Computed values

cubic PbHfO3 [Pm-3m] by PET-OMat-S (machine-learned potential) -> shear modulus (Hill average) 87.43 GPa, Young's modulus (Hill average) 223.1 GPa, elastic constant C11 321.1 GPa, elastic constant C12 88.58 GPa, elastic constant C44 72.16 GPa
InAlP2 [P-4m2], on the lattice of GaAlP2 by DFT (PBEsol) -> shear modulus (Hill average) 33.62 GPa, Young's modulus (Hill average) 92.34 GPa, elastic constant C11 178.8 GPa, elastic constant C12 82.15 GPa, elastic constant C13 107.0 GPa
In2Ca2AsSb [P4mm] by PET-OMAD-S (machine-learned potential) -> shear modulus (Hill average) 21.31 GPa, Young's modulus (Hill average) 53.17 GPa, elastic constant C11 53.25 GPa, elastic constant C12 17.46 GPa, elastic constant C13 19.83 GPa, elastic constant C33 113.2 GPa
Zn6SeSTe4 [P3] by Stillinger-Weber (force field) -> shear modulus (Hill average) 30.07 GPa, Young's modulus (Hill average) 79.71 GPa, elastic constant C11 123.0 GPa, elastic constant C12 59.97 GPa, elastic constant C13 50.69 GPa, elastic constant C33 118.0 GPa